When triclinic Sr4Sn11ReO16 (P1, no. 1) is calculated with DFT (r2SCAN), the site magnetic moment (max.) is 0.42 μB, the volume magnetization μ0M is 0.00 T and the min(E_non-FM) − EFM is -2 meV per magnetic atom. We ran DFT (r2SCAN) on B13C2 (R-3m) and found that its magnetization M is 0.00 Bohr magnetons per atom. When cubic Hf3Ta3N (Fd-3m, no. 227) is calculated with DFT (r2SCAN), the volumetric mass density is 14.80 g/cm³, the formation energy with respect to competing phases is 103 meV atom⁻¹, the E_coh is 7.32 eV atom⁻¹ and the DOS at EF is 0.89 per eV per atom. When cubic Cd4B6O13 (I-43m, no. 217) is calculated with the study of doping limits (r²SCAN, against HSE06's band edges), the depth of the n-type pinning level below the bottom of the conduction band is -0.31 eV and the p-type pinning energy relative to the VBM is 1.37 eV. We ran the study of adsorption in HSE06 (starting from r²SCAN's structures) on a (001) slab of tetragonal HfMoN (P4/nmm, no. 129) and found that its ΔE_O* (HSE06) is 0.928 eV. When orthorhombic SrAu2 (Imma, no. 74) is calculated with DFT-LDA, the bulk modulus is 79 GPa. We ran DFT (r2SCAN) on orthorhombic NaNiC2 (Amm2, no. 38) (remark: with most of the surface rearranged) and found that its area-weighted mean surface energy from the Wulff construction is 0.82 J m⁻², its fraction of the Wulff shape covered by the predominant {hkl} family is 39 %, its particle flatness (Wulff model) is 1.15, its elongation ratio of the Wulff shape is 1.45, its ECS sphericity is 0.93 and its E_f of a 5 nm nanoparticle is 0.397 eV atom⁻¹. We ran DFT (r2SCAN) on rhombohedral La4ThN4 (R-3m, no. 166) and found that its elongation ratio of the Wulff shape is 1, its particle flatness (Wulff model) is 1.548, its fraction of the Wulff shape covered by the predominant {hkl} family is 37 %, its area-weighted mean surface energy from the Wulff construction is 0.75 J m⁻², its E_f of a 5 nm nanoparticle is -1.312 eV atom⁻¹ and its ECS sphericity is 0.86.